Calculated properties

HfCl₄ adsorbed on the Ru(0001)(2×2)-O surface with O in hcp hollows at 1/4 ML, undissociated, 0.99 molecules/nm²
functional: rev-vdW-DF2
shortest interfacial Hf-O bond, adsorbate Hf to substrate O: 2.02 Å

Hf(OMe)4 adsorbed on amorphous Si2N2O with 1.7 NH2, 3.4 OH and 3.4 NH per nm², undissociated, 0.85 molecules/nm²
functional: r2SCAN+rVV10
remark: one small patch, and a learned potential made the glass; the surface is metastable, as it has a lower form
shortest interfacial Hf-O bond, adsorbate Hf to substrate O: 2.24 Å
minimum H-bond length, surface O-H···O (H···acceptor distance): 1.67 Å
largest Hf-O bond length change, adsorbed minus free molecule: 0.133 Å
largest C-O bond length change, adsorbed minus free molecule: 0.036 Å

HfCl₄/α-cristobalite SiO₂(101), single-silanol density 4.9 nm⁻², undissociated, 0.61 molecules/nm²
functional: r2SCAN+rVV10
shortest interfacial Hf-O bond, adsorbate Hf to substrate O: 2.29 Å
shortest hydrogen bond donated by surface O-H groups, H···Cl distance: 2.44 Å
largest Hf-Cl bond length change, adsorbed minus free molecule: 0.110 Å

HfF₄/OH:4H-SiC(0001), with each top-layer Si bonded to a single OH, undissociated, 1.02 molecules/nm²
functional: r2SCAN+rVV10
remark: an idealized termination
shortest interfacial Hf-O bond, adsorbate Hf to substrate O: 2.40 Å
shortest hydrogen bond donated by surface O-H groups, H···F distance: 1.63 Å
largest Hf-F bond length change, adsorbed minus free molecule: 0.085 Å

HfI4 adsorbed on TiN(111), with a full layer of O in the places of the next N, and H on one O in three, coverage 1.08 per nm², intact
functional: rev-vdW-DF2
remark: an idealized termination
shortest interfacial Hf-O bond, adsorbate Hf to substrate O: 2.03 Å

Hf(NEtMe)4 adsorbed on bare Cu2O(111), undissociated, 0.81 molecules/nm²
functional: r2SCAN+rVV10
shortest interfacial Hf-O bond, adsorbate Hf to substrate O: 2.13 Å
shortest interfacial N-Cu bond, adsorbate N to substrate Cu: 1.94 Å
largest Hf-N bond length change, adsorbed minus free molecule: 0.275 Å
largest C-N bond length change, adsorbed minus free molecule: 0.039 Å
largest C-H bond length change, adsorbed minus free molecule: 0.026 Å

Hf(NEtMe)4 adsorbed on Mo(110), with half a layer of O in threefold hollows (2×1), undissociated, 0.55 molecules/nm²
functional: vdW-DF2
remark: at best metastable, as a reacted form is lower in r2SCAN+rVV10
shortest interfacial Hf-O bond, adsorbate Hf to substrate O: 2.18 Å

Hf(NMe2)4 adsorbed on hydroxylated rutile SnO2(110), with 4.7 terminal OH and 4.7 bridging OH per nm², undissociated, 0.78 molecules/nm²
functional: r2SCAN+rVV10
remark: the gap nearly closes, so it's sensitive to the cell and method; at best metastable, as a reacted form is lower in r2SCAN+rVV10
shortest interfacial Hf-O bond, adsorbate Hf to substrate O: 2.24 Å
shortest hydrogen bond donated by surface O-H groups, H···N distance: 1.99 Å
largest Hf-N bond length change, adsorbed minus free molecule: 0.131 Å
largest C-N bond length change, adsorbed minus free molecule: -0.011 Å

HfBr4 adsorbed on bare RuO2(110), coverage 0.85 per nm², intact
functional: rev-vdW-DF2
remark: partly dissociated, with a bond stretched by over 18%; at best metastable, as a reacted form is lower in r2SCAN+rVV10
shortest interfacial Hf-O bond, adsorbate Hf to substrate O: 2.08 Å

HfCl₄/(2×2)-O/Ir(111) with a quarter monolayer of fcc-site O, undissociated, 0.98 molecules/nm²
functional: vdW-DF2
shortest interfacial Hf-O bond, adsorbate Hf to substrate O: 2.14 Å

HfCl₄ on hydroxylated β-Ga₂O₃(010) with 5.8 μ1-OH and 5.8 bridging OH per nm², undissociated, 0.73 molecules/nm²
functional: r2SCAN+rVV10
shortest interfacial Hf-O bond, adsorbate Hf to substrate O: 2.18 Å
shortest hydrogen bond donated by surface O-H groups, H···Cl distance: 2.14 Å
largest Hf-Cl bond length change, adsorbed minus free molecule: 0.191 Å

HfCp2Me2 adsorbed on bare α-MoO3(010), coverage 0.77 per nm², intact
functional: r2SCAN+rVV10
remark: partly dissociated, with a bond stretched by over 18%; the gap nearly closes, so it's sensitive to the cell and method; at best metastable, as a reacted form is lower in r2SCAN+rVV10
shortest interfacial Hf-O bond, adsorbate Hf to substrate O: 2.19 Å
shortest interfacial C-O bond, adsorbate C to substrate O: 1.45 Å
largest Hf-C bond length change, adsorbed minus free molecule: 0.523 Å
largest C-H bond length change, adsorbed minus free molecule: -0.011 Å

Hf(OMe)4 adsorbed on bare monoclinic WO3(001), undissociated, 0.92 molecules/nm²
functional: r2SCAN+rVV10
remark: partly dissociated, with a bond stretched by over 18%
shortest interfacial Hf-O bond, adsorbate Hf to substrate O: 2.25 Å
shortest interfacial O-W bond, adsorbate O to substrate W: 2.11 Å
largest Hf-O bond length change, adsorbed minus free molecule: 0.440 Å
largest C-O bond length change, adsorbed minus free molecule: 0.047 Å

Hf(NEtMe)4 adsorbed on amorphous Al2O3 with 7.2 OH per nm², undissociated, 0.45 molecules/nm²
functional: r2SCAN+rVV10
remark: one small patch, and a learned potential made the glass; the surface is metastable, as it has a lower form; at best metastable, as a reacted form is lower in r2SCAN+rVV10
shortest interfacial Hf-O bond, adsorbate Hf to substrate O: 2.57 Å
shortest interfacial N-Al bond, adsorbate N to substrate Al: 1.97 Å
shortest hydrogen bond donated by surface O-H groups, H···N distance: 2.11 Å
largest Hf-N bond length change, adsorbed minus free molecule: 0.233 Å
largest C-N bond length change, adsorbed minus free molecule: 0.044 Å

HfCp(NMe2)3 adsorbed on bare anatase TiO2(101), undissociated, 0.52 molecules/nm²
functional: r2SCAN+rVV10
remark: the gap nearly closes, so it's sensitive to the cell and method
shortest interfacial Hf-O bond, adsorbate Hf to substrate O: 2.32 Å
shortest interfacial N-Ti bond, adsorbate N to substrate Ti: 2.12 Å
largest Hf-N bond length change, adsorbed minus free molecule: 0.288 Å
largest Hf-C bond length change, adsorbed minus free molecule: -0.045 Å
largest C-N bond length change, adsorbed minus free molecule: 0.033 Å